DFT results

r2SCAN+rVV10 predicts that XeF2 adsorbed on amorphous Si3N4 (NH2: 4.3 nm⁻², NH: 4.3 nm⁻²) (molecular adsorption, coverage 0.86 nm⁻²) (remark: one small patch, and a learned potential made the glass; the surface is metastable, as it has a lower form; at best metastable, as a reacted form is lower in r2SCAN+rVV10) has a shortest nonbonded F···H distance between adsorbate F and surface H of 2.22 Å and a largest Xe-F bond length change upon adsorption of 0.014 Å.